crystal	system	method	remark	result
In-Ga-Zn oxide (amorphous, 10:1:1 metal atomic ratio)	In atom (bonded to 5 O and 1 H; to 5 O without the defect; 2.13 Å from the defect) at interstitial H (charge -1; as H on metal; nearest metals In at 1.8 Å, In at 2.1 Å, Ga at 2.9 Å, In at 3.6 Å and In at 3.7 Å)	DFT (r2SCAN)	such values missed their lab check, which had only other elements; a learned potential made the glass; usually not the lowest form at this charge	¹¹⁵In NQCC (C_Q) -221 MHz; η$_Q$ 0.39
amorphous In-Ga-Zn oxide (In:Ga:Zn = 5:1:6)	In atom (bonded to 4 O and 1 H; to 4 O without the defect; 2.02 Å from the defect) at an O vacancy holding one H (charge +1; as H on metal; the missing O was bonded to 2 In and 2 Zn; nearest metals Zn at 1.9 Å, In at 2.0 Å, In at 2.2 Å, Zn at 2.4 Å and Zn at 3.0 Å)	DFT (r2SCAN)	such values missed their lab check, which had only other elements; a learned potential made the glass	¹¹⁵In NQCC (C_Q) 206 MHz; η$_Q$ 0.26
amorphous InGaO_x (In/Ga = 3/1)	In atom (bonded to 5 O at 2.07 to 2.34 Å), defect-free quenched configuration #3	LAK on r2SCAN geometries	such values missed their lab check, which had only other elements; a learned potential made the glass	¹¹⁵In NQCC (C_Q) -257 MHz
amorphous InGaZnO$_4$	In atom (bonded to 5 O; to 6 O without the defect; 2.81 Å from the defect) at an O vacancy holding one H (charge -1; as H on metal; the missing O was bonded to 1 In, 1 Ga and 1 Zn; nearest metals In at 1.5 Å, Ga at 1.6 Å, Ga at 2.6 Å, Ga at 3.5 Å and Ga at 3.6 Å)	HSE06 on r2SCAN geometries	such values missed their lab check, which had only other elements; a learned potential made the glass; the structure isn't a minimum in HSE06; metals trap two of the electrons, and in HSE06 such forms are almost never as stable as charge +1	¹¹⁵In NQCC (C_Q) 327 MHz
In-Ga-Zn oxide (amorphous, 1:1:2 metal atomic ratio)	In atom (bonded to 5 O at 2.07 to 2.25 Å), defect-free quenched configuration #6	DFT (r2SCAN)	such values missed their lab check, which had only other elements; a learned potential made the glass; the sign means little, as η is near 1	¹¹⁵In NQCC (C_Q) 212 MHz; η$_Q$ 0.97
amorphous In-Zn oxide (In:Zn = 1:1)	In atom (bonded to 4 O; to 6 O without the defect; 2.73 Å from the defect) at interstitial H (charge +1; as a hydroxyl; nearest metals In at 2.6 Å, In at 2.6 Å, In at 2.7 Å, In at 2.8 Å and In at 2.8 Å)	HSE06 on r2SCAN geometries	such values missed their lab check, which had only other elements; a learned potential made the glass; includes a lasting rearrangement of the glass	¹¹⁵In NQCC (C_Q) 194 MHz
In-Ga-Zn oxide (amorphous, 3:1:1 metal atomic ratio)	In atom (bonded to 6 O at 2.11 to 2.24 Å), defect-free quenched configuration #1	r2SCAN with semicore states	such values missed their lab check, which had only other elements; a learned potential made the glass	¹¹⁵In NQCC (C_Q) 131 MHz
In-Ga-Zn oxide (amorphous, 3:1:2 metal atomic ratio)	In atom (bonded to 5 O; to 6 O without the defect; 2.45 Å from the defect) at an O vacancy (charge +2; the missing O was bonded to 4 In; nearest metals In at 2.0 Å, In at 2.3 Å, In at 2.4 Å, In at 2.4 Å and Ga at 3.3 Å)	HSE06 on r2SCAN geometries	such values missed their lab check, which had only other elements; a learned potential made the glass; includes a lasting rearrangement of the glass	¹¹⁵In NQCC (C_Q) 187 MHz
In-Ga-Zn oxide (amorphous, 4:1:1 metal atomic ratio)	In atom (bonded to 6 O at 2.09 to 2.32 Å), defect-free quenched configuration #2	DFT (r2SCAN)	such values missed their lab check, which had only other elements; a learned potential made the glass; the sign means little, as η is near 1	¹¹⁵In NQCC (C_Q) 261 MHz; η$_Q$ 0.98
amorphous InZnO_x (In/Zn = 2/1)	In atom (bonded to 5 O; 3.54 Å from the defect) at interstitial H (charge -1; as a hydroxyl; nearest metals Zn at 2.6 Å, In at 2.7 Å, In at 2.8 Å, Zn at 2.9 Å and In at 3.1 Å)	LAK on r2SCAN geometries	such values missed their lab check, which had only other elements; a learned potential made the glass; it may ionize in a larger cell; metals trap two of the electrons, and in HSE06 such forms are almost never as stable as charge +1	¹¹⁵In NQCC (C_Q) -95 MHz
In-Ga-Zn oxide (amorphous, 2:1:1 metal atomic ratio)	In atom (bonded to 6 O; 3.95 Å from the defect) at an O vacancy holding one H (charge -1; as H on metal; the missing O was bonded to 2 In and 1 Ga; nearest metals Ga at 1.5 Å, In at 1.7 Å, In at 2.3 Å, Ga at 3.8 Å and In at 3.9 Å)	LAK on r2SCAN geometries	such values missed their lab check, which had only other elements; a learned potential made the glass; metals trap two of the electrons, and in HSE06 such forms are almost never as stable as charge +1	¹¹⁵In NQCC (C_Q) 107 MHz
In-Ga-Zn oxide (amorphous, 4:2:3 metal atomic ratio)	In atom (bonded to 5 O at 2.08 to 2.24 Å), defect-free quenched configuration #3	DFT (r2SCAN)	such values missed their lab check, which had only other elements; a learned potential made the glass	¹¹⁵In NQCC (C_Q) 325 MHz; η$_Q$ 0.65